With r²SCAN, we obtain for Ca2MgBiN (space group P4/mmm) (at 600 K) a median MFP of heat-carrying phonons of 4.4 nm, a κ-weighted median phonon speed of 2.5 km/s and a median heat-carrier lifetime of 3.2 ps.
With HSE06, we obtain for GeN4SiZn2 (space group No. 4) an optical permittivity ε_opt of 4.86, a refraction index of 2.20, a Δn of 0.025, a reflectance R (hν < Eg) of 0.141 and an electronic part of the polarisability (αel) of 11.6 Å³ per formula unit.
Calculations on AlIr2Nb (space group No. 123) with PBEsol + spin-orbit coupling yield a ρ(300 K) of 10.0 μΩ·cm.
Calculations on conduction-band electrons in BiF6Li (space group No. 148) with HSE06 + spin-orbit coupling yield a largest ratio of power factor to scattering time at 300 K of 4.4 ×10¹⁰ W/(m K² s), a largest ratio of power factor to scattering time at 600 K of 11 ×10¹⁰ W/(m K² s) and a largest ratio of power factor to scattering time at 900 K of 18 ×10¹⁰ W/(m K² s).
Calculations on H4PtRb2 (space group No. 136) with r²SCAN yield an average Rb vibrational frequency ωav of 71 cm^-1, an average Pt vibrational frequency ωav of 78 cm^-1 and an average H vibrational frequency ωav of 1079 cm^-1.
Calculations on BaCuO7P2 (space group No. 2) with r²SCAN yield an rms vibrational amplitude of Ba in the a direction at 298 K of 0.095 Å, a Ba rms displacement from equilibrium along b, ⟨u_b²⟩^(1/2), at 298 K of 0.101 Å, a u_rms of Ba along c at 298 K of 0.088 Å, an rms vibrational amplitude of Cu in the a direction at 298 K of 0.071 Å, a Cu rms displacement from equilibrium along b, ⟨u_b²⟩^(1/2), at 298 K of 0.107 Å and a u_rms of Cu along c at 298 K of 0.081 Å.
With r2SCAN + spin-orbit coupling, we obtain for Sr2Sb2O2Te3 (space group C2/m) (remark: The undoped crystal's own electrons and holes change the coefficient by 10 μV/K or more up to 10¹⁹ per cm³ at 600 K and up to 10¹⁹ at 900 K, and the second set's often at heavier doping and lower temperature too. Those values hang on the gap, and on giving electrons and holes the same relaxation time. r2SCAN usually makes a gap too narrow. HSE06 gives these bands a gap of 0.53 eV) a ratio of electrical conductivity to relaxation time at 300 K without doping of 0.0046 ×10¹⁸ per Ω m s, a ratio of electrical conductivity to relaxation time at 600 K without doping of 0.31 ×10¹⁸ per Ω m s and a ratio of electrical conductivity to relaxation time at 900 K without doping of 1.7 ×10¹⁸ per Ω m s.
With r²SCAN, we obtain for monoclinic NaS2Sb (space group No. 15) (calculated at 300 K) a phonon frequency at which cumulative κ_lat reaches 50% of the total of 37 cm^-1 and a phonon frequency at which cumulative κ_lat reaches 90% of the total of 164 cm^-1.
With r²SCAN, we obtain for Fe2RbS3 (space group No. 63) (calculated at 300 K) an a-axis κph within one 100 nm crystallite of 0.47 W/m·K, a phonon thermal conductivity in the b direction inside one 100 nm grain of 0.32 W/m·K and an intragrain lattice thermal conductivity along c for a grain size of 100 nm of 3.2 W/m·K.
With r2SCAN+rVV10 and r2SCAN, we obtain for ordered MgTe0.75S0.25 (space group No. 31) (remark: signs depend on the cell's orientation) a piezoelectric matrix element d15 (strain-charge form) of 10.1 pC/N, a piezoelectric matrix element d24 (strain-charge form) of 10.6 pC/N, a piezoelectric matrix element d31 (strain-charge form) of 4.2 pC/N, a piezoelectric matrix element d32 (strain-charge form) of 4.5 pC/N and a piezoelectric matrix element d33 (strain-charge form) of -9.1 pC/N.
With r2SCAN and r2SCAN+rVV10, we obtain for CuInMgTe3 (space group No. 8) (remark: signs depend on the cell's orientation) an electronic part of the linear electro-optic coefficient r23 of -5.18 pm/V, an electronic part of the linear electro-optic coefficient r42 of -5.01 pm/V, an electronic part of the linear electro-optic coefficient r11 of -4.72 pm/V, an electronic part of the linear electro-optic coefficient r21 of 4.39 pm/V, an electronic part of the linear electro-optic coefficient r62 of 4.33 pm/V and an electronic part of the linear electro-optic coefficient r31 of 2.97 pm/V.
With r2SCAN + spin-orbit coupling, we obtain for holes in BaCuErS3 (space group No. 63) a S (900 K, doping 1e+18 cm⁻³) of 714 μV/K, a S (900 K, doping 1e+19 cm⁻³) of 519 μV/K, a S (900 K, doping 1e+20 cm⁻³) of 325 μV/K and a S (900 K, doping 1e+21 cm⁻³) of 153 μV/K.
With r2SCAN+U, we obtain for SrMn2F6 (space group P-31m) (at 300 K) an a-axis κph within one 100 nm crystallite of 2.6 W/m·K, a phonon thermal conductivity in the b direction inside one 100 nm grain of 2.6 W/m·K and an intragrain lattice thermal conductivity along c for a grain size of 100 nm of 2.1 W/m·K.
With HSE06 + spin-orbit coupling, we obtain for holes in Ag2SnTe2S (space group Cmc21) a S (300 K, doping 1e+18 cm⁻³) of 593 μV/K, a S (300 K, doping 1e+19 cm⁻³) of 395 μV/K, a S (300 K, doping 1e+20 cm⁻³) of 199 μV/K and a S (300 K, doping 1e+21 cm⁻³) of 38 μV/K.
With r²SCAN, we obtain for Cu2MoSe4 (space group No. 121) a powder d_eff of 61.1 pm/V, a largest nonlinear optical coefficient d with fundamental and second harmonic polarised in the same direction of 83.5 pm/V and a Miller's rule coefficient Δ of 0.162 pm/V.
Calculations on ordered ZnTe0.5Se0.5 (space group No. 115) with r²SCAN yield a hole Fröhlich polaron binding energy of 16 meV and an electron Fröhlich polaron binding energy of 9 meV.
Calculations on YZnGe (space group P63/mmc) with r²SCAN yield a ρ (I ∥ a) at 300 K of 25 μΩ·cm and an electrical resistivity along the c axis at 300 K of 59 μΩ·cm.
With HSE06 + spin-orbit coupling, we obtain for conduction-band electrons in CuFSrTe (space group No. 129) a S (600 K, doping 1e+18 cm⁻³) of -487 μV/K, a S (600 K, doping 1e+19 cm⁻³) of -294 μV/K, a S (600 K, doping 1e+20 cm⁻³) of -139 μV/K and a S (600 K, doping 1e+21 cm⁻³) of -82 μV/K.
With r²SCAN, we obtain for MgO (space group No. 225) an average Mg vibrational frequency ωav of 353 cm^-1 and an average O vibrational frequency ωav of 451 cm^-1.
Calculations on conduction-band electrons in OSb2Sr2Zn2 (space group No. 194) with HSE06 + spin-orbit coupling yield a S (300 K, doping 1e+18 cm⁻³) of -478 μV/K, a S (300 K, doping 1e+19 cm⁻³) of -283 μV/K, a S (300 K, doping 1e+20 cm⁻³) of -112 μV/K and a S (300 K, doping 1e+21 cm⁻³) of -26 μV/K.
With HSE06, we obtain for holes in double perovskite Ba2DyNbO6 a largest ratio of power factor to scattering time at 300 K of 35 ×10¹⁰ W/(m K² s), a largest ratio of power factor to scattering time at 600 K of 63 ×10¹⁰ W/(m K² s) and a largest ratio of power factor to scattering time at 900 K of 79 ×10¹⁰ W/(m K² s).
With r2SCAN+rVV10, we obtain for 3R-CCl2Lu2 a cell volume per atom of 20.0 Å³ per atom.
Calculations on KSmTe2 (space group No. 166) with r2SCAN+rVV10 yield a vib. free energy (50 K) of 17 meV/atom, a vib. free energy (100 K) of 10 meV/atom, a vib. free energy (200 K) of -20 meV/atom, a vib. free energy (298 K) of -61 meV/atom, a vib. free energy (600 K) of -233 meV/atom and a vib. free energy (1000 K) of -520 meV/atom.
Calculations on Ta2Rh2InSb (space group I-42d) with r2SCAN + spin-orbit coupling (remark: The undoped crystal's own electrons and holes change the coefficient by 10 μV/K or more up to 10¹⁹ per cm³ at 900 K, and the second set's often at heavier doping and lower temperature too. Those values hang on the gap, and on giving electrons and holes the same relaxation time. HSE06 gives these bands a gap of 1.21 eV) yield an undoped Seebeck coefficient α at 600 K (scattering rate ∝ DOS) of -289 μV/K and an undoped Seebeck coefficient α at 900 K (scattering rate ∝ DOS) of -262 μV/K.